Calculated properties

## orthorhombic Sn5PTe4 in Imm2
r²SCAN+rVV10 results
spectral width of the indefinite-permittivity range: 0.00 eV
average interband ε₂ between 800 and 2500 nm: 19

## orthorhombic ScCu2Ga3 in Immm
r2SCAN results
spectral width of the indefinite-permittivity range: 0.00 eV
average interband ε₂ between 800 and 2500 nm: 43

## orthorhombic YNbNi in Pmmn
r2SCAN results
spectral width of the indefinite-permittivity range: 0.00 eV
average interband ε₂ between 800 and 2500 nm: 51

## monoclinic Ni3Bi4 in C2/m
r2SCAN results
spectral width of the indefinite-permittivity range: 0.00 eV
average interband ε₂ between 800 and 2500 nm: 53

## orthorhombic La2Cu3Zn2 in Cmcm
r2SCAN results
spectral width of the indefinite-permittivity range: 0.00 eV
average interband ε₂ between 800 and 2500 nm: 51

## monoclinic Pt8Cu3B2 in C2/m
r2SCAN results
spectral width of the indefinite-permittivity range: 0.00 eV
average interband ε₂ between 800 and 2500 nm: 42

## tetragonal NdNi2Sb2 in I4/mmm
r2SCAN results
spectral width of the indefinite-permittivity range: 0.00 eV
average interband ε₂ between 800 and 2500 nm: 27

## orthorhombic Dy2Tl in Pmmn
r2SCAN results
spectral width of the indefinite-permittivity range: 0.00 eV
average interband ε₂ between 800 and 2500 nm: 31

## orthorhombic Fe5Ga3 in Cmmm
r2SCAN results
spectral width of the indefinite-permittivity range: 0.00 eV
average interband ε₂ between 800 and 2500 nm: 35

## tetragonal BaZn2Al2 in I4/mmm
r2SCAN results
spectral width of the indefinite-permittivity range: 0.00 eV
average interband ε₂ between 800 and 2500 nm: 20

## tetragonal La5Ru2Ag in I4/mcm
r2SCAN results
spectral width of the indefinite-permittivity range: 0.00 eV
average interband ε₂ between 800 and 2500 nm: 49

## orthorhombic La2ZnIn3 in Pmm2
r2SCAN results
spectral width of the indefinite-permittivity range: 0.00 eV
average interband ε₂ between 800 and 2500 nm: 26

## tetragonal Sr2Pt3ZnSn4 in P-4m2
r2SCAN results
spectral width of the indefinite-permittivity range: 0.00 eV
average interband ε₂ between 800 and 2500 nm: 26

## SrCu2Si in Cmcm
r2SCAN results
spectral width of the indefinite-permittivity range: 0.00 eV
average interband ε₂ between 800 and 2500 nm: 18

## ThAm2O6 in P-3m1
r2SCAN results
spectral width of the indefinite-permittivity range: 0.00 eV
average interband ε₂ between 800 and 2500 nm: 4.8

## orthorhombic Ca2InSi2 in Cmmm
r2SCAN results
spectral width of the indefinite-permittivity range: 0.00 eV
average interband ε₂ between 800 and 2500 nm: 15